Simulation summary

DFT-r2SCAN gives Ta3AlC2 [P63/mmc] a G of 170 GPa and a Young's modulus of 412 GPa.
rev-vdW-DF2 predicts that triclinic S3O4Cl4 [P1] has a calculated density of 1.87 g/cm³.
r2SCAN+rVV10 predicts that tetragonal MnAgTlTe2 [I-4m2] has a calculated energy band gap of 0.95 eV.
constrained RPA (on r2SCAN's bands without spin) predicts that monoclinic Cr2Pb3O8 [C2/c] (bands: r2scan) has an on-site Coulomb repulsion U in the frontier d bands from constrained RPA of 2.8 eV, an intra-atomic exchange parameter J_cRPA for the frontier d states of 0.35 eV, a correlation strength U/W of the frontier d bands from constrained RPA of 3.37 and a ratio of the intersite electron-transfer energy cost to the hopping-induced orbital broadening of 2.84.
DFT-PBE predicts that orthorhombic HB3O5 [Cmc21] has a magnetic moment of 0.00 μB/atom.
DFT-r2SCAN predicts that hexagonal Pt2Gd [P63/mmc] has a calculated density of 15.98 g/cm³, a crystal binding energy relative to isolated atoms of 6.21 eV atom⁻¹ and a total DOS at the Fermi energy of 0.50 per eV per atom.
r2SCAN+rVV10 gives rhombohedral Ti3Na2Br8 [R3m] a calculated density of 4.04 g/cm³, an energy above the lowest-energy combination of other phases of 46 meV/atom and a crystal binding energy relative to isolated atoms of 3.67 eV atom⁻¹.
r2SCAN+U predicts that triclinic MoCrO4 [P1] has a magnetic moment of 0.67 μB/atom.
r2SCAN+rVV10 predicts that monoclinic AuKRbAs [P21/m] has a V/N of 30.2 Å³ per atom.
DFT-r2SCAN predicts that hexagonal SnRbIO6 [P6322] has a magnetic moment of 0.00 μB/atom.
DD-RSH-CAM with spin-orbit coupling gives Zn4N2ICl [Pmn21] a calculated energy band gap of 3.89 eV.
DFT-r2SCAN predicts that LaTaO4 [C2/c] has a ΔHf of -3.52 eV atom⁻¹.
r2SCAN+U predicts that monoclinic PdNiNa2F6 [Pc] has a calculated density of 4.28 g/cm³.
DFT-r2SCAN predicts that tetragonal PbCd2Mg [P4/mmm] has a calculated density of 7.95 g/cm³, an energy above the lowest-energy combination of other phases of 63 meV/atom, a crystal binding energy relative to isolated atoms of 1.67 eV atom⁻¹ and a total DOS at the Fermi energy of 0.40 per eV per atom.
DFT-r2SCAN predicts that trigonal Bi2BaO6 [P-31m] has a decomposition energy per O2 released of 0.30 eV per molecule and a first-stage gravimetric O2 release capacity of 1.8 %.
r2SCAN+U gives MnPa2O6 [Immm] a ΔHf of -3.56 eV atom⁻¹.
r2SCAN+rVV10 gives rhombohedral Th2SrO2N2 [R-3m] a ΔHf of -2.69 eV atom⁻¹.
DFT-PBEsol predicts that YCo4Ge2 [P42/mnm] has an incompressibility of 180 GPa.
DFT-r2SCAN predicts that trigonal MnLiIO6 [P312] has a ΔHf of -1.21 eV atom⁻¹.
r2SCAN0 predicts that Cs2ZrF6 [Fm-3m] has a calculated minimum direct band gap of 10.85 eV, a calculated density of 3.98 g/cm³ and an energy above the lowest-energy combination of other phases of 36 meV/atom.
DFT-r2SCAN predicts that monoclinic Fe2BiPbRbS6 [C2/m] has a V/N of 24.1 Å³ per atom.
DFT-r2SCAN predicts that hexagonal Be2Ni3Sc [P6/mmm] has a V/N of 11.3 Å³ per atom.
DFT-r2SCAN gives CrIr2Zn [P63/mmc] (no spin) a V/N of 13.4 Å³ per atom.
DFT-r2SCAN predicts that NiOsS4 [P21/c] has a highest magnetic moment on any atom of 1.22 μ_B, a μ0M of 0.00 T and an energy of the lowest non-ferromagnetic order relative to the ferromagnetic state of -84 meV per magnetic atom.
DFT-r2SCAN gives tetragonal PbZn4Li5 [I41/a] a calculated density of 5.36 g/cm³, an energy above the lowest-energy combination of other phases of 11 meV/atom, a crystal binding energy relative to isolated atoms of 1.91 eV atom⁻¹ and a total DOS at the Fermi energy of 0.24 per eV per atom.
r2SCAN+rVV10 gives monoclinic VHg3S2F6 [C2/m] (remark: the magnetic order is undecided) a highest magnetic moment on any atom of 0.77 μ_B, a μ0M of 0.05 T and an energy of the lowest non-ferromagnetic order relative to the ferromagnetic state of 0.0 meV per magnetic atom.
r2SCAN+rVV10 gives orthorhombic Y(OH)F2·H2O [Pnma] a calculated density of 3.74 g/cm³, an energy above the lowest-energy combination of other phases of 10 meV/atom and a crystal binding energy relative to isolated atoms of 4.89 eV atom⁻¹.
r2SCAN+U gives rhombohedral FeNaF4 [R-3] a ΔHf of -2.77 eV atom⁻¹.
DFT-PBE gives TaPd [P4/nmm] a calculated density of 14.27 g/cm³, an energy above the lowest-energy combination of other phases of -17 meV/atom, a crystal binding energy relative to isolated atoms of 6.29 eV atom⁻¹ and a total DOS at the Fermi energy of 0.55 per eV per atom.
In experiments on CuGaS2 (gallite, I-42d), the density is 4.2 g/cm³. DFT-r2SCAN gives CuGaS2 [P-42c] a calculated density of 4.41 g/cm³ and a crystal binding energy relative to isolated atoms of 3.87 eV atom⁻¹.
DFT-PBE gives LaVON2 [Cmcm] a magnetic moment of 0.00 μB/atom.
DFT-r2SCAN gives Sr4CrOsTc2O12 [P-1] a calculated density of 6.72 g/cm³, an energy above the lowest-energy combination of other phases of 7 meV/atom and a crystal binding energy relative to isolated atoms of 5.69 eV atom⁻¹.